Calculated properties

bare Mo(110), reaction [C5H14NSi]* + GaMe3 → Me* + [C5H14NSi]GaMe2* (GaMe3 = trimethylgallium) at a full inhibitor layer of (dimethylamino)trimethylsilane (bound by SiMe3(NMe2) → SiC5H14N* + ½ H2; 2.0 per nm²), 1.54 nm² cell; optB88-vdW//r2SCAN+rVV10 (remark: not checked against measurements); E(adsorbed products) − E(separated reactants): 0.21 eV
bare Ru(0001), reaction RuO4 → RuO3* + O* at a full inhibitor layer of trimethoxy(propyl)silane (bound by Si(nPr)(OMe)3 → SiC6H15O3* + ½ H2; 1.9 per nm²), less one molecule per cell,, 1.57 nm² cell; optB88-vdW//r2SCAN+rVV10 (remark: not checked against measurements; its electronic state is in doubt); E(adsorbed products) − E(separated reactants): -5.13 eV
methylated amorphous SiO2 (a model of SiOCH), with 2.8 Si-CH3 and 1.4 OH per nm², reaction O-H* + Ru(EtCp)(NC4H4) → O-Ru(NC4H4)* + EtCpH (Ru(EtCp)(NC4H4) = (ethylcyclopentadienyl)(pyrrolyl)ruthenium), 1.45 nm² cell; HSE06-D3(BJ)//r2SCAN+rVV10 (remark: not checked against measurements; one patch of a glass that a learned potential made; the slab may have a lower form); E(adsorbed products) − E(separated reactants): 0.52 eV; overall reaction energy, separated reactants to separated products: 2.28 eV; reaction energy for desorption of the gaseous product: 1.76 eV
bare (111) face of copper, reaction Ru(EtCp)2 → Ru(EtCp)* + EtCp* (Ru(EtCp)2 = bis(ethylcyclopentadienyl)ruthenium), 0.88 nm² surface unit cell; rev-vdW-DF2//r2SCAN+rVV10 (remark: not checked against measurements); E(adsorbed products) − E(separated reactants): -0.23 eV
BH2* → BH* + H* on Rh(211); r2SCAN+rVV10//rev-vdW-DF2 (remark: not checked against measurements; the slab's lower magnetic state isn't used); reaction energy for separately adsorbed reactants and products: -0.53 eV